Crystal, System, Theory, Remark, Reactive adsorption energy from the gas (negative if exothermic) [eV]
AlEt3 adsorbed on bare α-Al2O3(0001), "coverage 0.73 per nm², reacted: split into AlC2H5 (on O) and 2 × C2H5 (on Al), 2 Al-C bonds opened", r²SCAN+rVV10, "not checked against measurements; counts from the monomer, though the vapour can be largely dimers; other products may be lower", -4.64